Computed values

Calculations on Pb4ZnTeSe4 in I4/m, #87 with hybrid DFT (HSE06) (remark: doubtful: it includes the strain energy of another functional's geometry) yield a heat of formation of -0.52 eV/atom.

Calculations on BSiPN4 in R3, #146 (+1.5% biaxial strain parallel to (10-10)) with DFT (r2SCAN) yield a static dielectric constant κ of 6.4.